Computed values

crystal & space group & system & method & remark & result \\
\hline
gas-phase oxidative addition Ru(C2H5)Cp(CO) + CH3CH2I → Ru(C2H5)2CpI(CO) & - & - & ωB97M-V//ωB97X-D3(BJ) & this method missed its lab check on activation energies; backside and radical paths weren't searched & activation enthalpy at 298 K relative to the separated reactants on the singlet surface 106.5 kJ mol⁻¹ \\
Si dangling bond (backed by two O and one Si) with added H near the interface of SiO2 on Si(111) & - & 1.4 Å deep in a-SiO2, measured from interface 1 & HSE & one site in one model; a lower structure may be missing; this method missed its lab check & energy gain on capture of a free H atom (positive if bound) without change of the charge state 0 3.81 eV; binding energy relative to an isolated H atom with the Fermi level at the Si valence band maximum (positive = bound) 3.17 eV; energy gained on binding a free hydrogen atom when the Fermi level lies at silicon mid-gap 3.74 eV; energy gained on binding a free hydrogen atom when the Fermi level lies at the conduction band minimum of silicon 3.81 eV \\
gaseous Fe(PF3)4 & - & - & PBE0-D3(BJ) & - & shortest Fe-P distance, centre to ligand 2.110 Å; longest center-to-ligand Fe-P distance 2.146 Å; intrinsic atomic orbital charge on the central Fe 0.08 e; q_Bader(Fe), central atom 0.26 e \\
InGaZnO4 & P2/m, No. 10 & (V_Zn–Hf_In) defect complex, Ga and Zn ordered in rows, charge 0, spin 1/2, on the In site with 6 O at a mean 2.19 Å, about C1 symmetry, nucleus: Ga with 4 O at 1.84 to 1.88 Å, 2.42 Å from the atom with the most spin & PBEsol on HSE06 geometries & this charge is never the stable one & N↑ − N↓ in the atom's Voronoi cell -0.003 electrons \\
substitutional Al_Zr defect at the (010) 180° domain wall of Pca2_1 ZrO2 & - & defect at (0, 0, 0) of the nonpolar prototype cell, charge state -1, one per 54 Å² of a wall that preserves the tetragonal pattern and polar-layer registry and moves with each O staying in its cation tetrahedron & PBEsol on r²SCAN+rVV10 geometries & not checked against measurements; the wall slides freely from some places; uncorrected for its images' field, which can attract the wall & easier-direction activation barrier for a domain-wall step across the defect 0.116 eV; Eb (wall step through the defect, harder direction) 0.241 eV; overall migration barrier of the domain wall past the defect in the easier direction 0.478 eV; overall DW propagation barrier across the defect site (harder direction) 0.479 eV \\
pristine TiN(100) & - & ordered monolayer of the thiol C12H10S (R-SH → RS* + ½ H2, R = biphenyl-4-yl) & optB88-vdW on rev-vdW-DF2 geometries & this kind of calculation missed its lab check & surface coverage that minimizes the energy per molecule (out of 3.2, 3.74 and 4.48) 3.20 molecules/nm² \\
Ru–hfac bond cleavage on Ru(0001) (Ru(hfac)(CO)2* → Ru(CO)2* + hfac*) & - & hfac: hexafluoroacetylacetonate & rev-vdW-DF2 & this method puts whole depositions too far uphill & reaction energy with each species adsorbed separately -0.01 eV \\
a-MoO3 with 4.1 OH/nm² (Mo native oxide model) & - & reaction RuO4 → RuO4 (which only trades O with the surface, and is left with no bond to it), 1.46 nm² supercell & ωB97M-V//r²SCAN+rVV10 & r2SCAN+rVV10 missed its lab check on barriers; from a constrained structure, not a true saddle; one patch of a glass that a learned potential made & activation barrier from the adsorbed state 1.45 eV; apparent activation energy relative to the separated reactants 0.92 eV \\
cubic BAs & F-43m & Sb on B's site & DD-RSH-CAM & - & (2+/+) level relative to the valence band maximum 0.93 eV; (2+/+) level's depth below the conduction band minimum 0.87 eV; (+/0) level relative to the valence band maximum 1.37 eV; (+/0) level's depth below the conduction band minimum 0.42 eV \\
wurtzite AlN with B on 12.5% of the cation sites and Gd on 12.5% of the cation sites & - & stress-free, one quasi-random Al36B6Gd6N48 cell & r²SCAN+rVV10 & - & static k value perpendicular to the c-axis at fixed strain 10.11; ε33^S (static) 11.21 \\
clean Ir(111) & - & C atom (bonded to 3 H and O) of intact adsorbed MeOH, adsorbate coverage of 0.98 per nm² & RPBE ΔSCF on r²SCAN+rVV10 geometries & not checked against measurements & core-level C 1s binding-energy shift (relative to C bonded to 3 H and O in gaseous MeOH, after adding the adsorbate-free surface's work function) -1.12 eV \\
surface decomposition of NH2* to NH* + H* on the Si termination of TiSi2(111) in the C54 phase & - & - & r²SCAN+rVV10//rev-vdW-DF2 & the same calculation in rev-vdW-DF2 missed its lab check & barrier height from the adsorbed reactant to the transition state 1.21 eV \\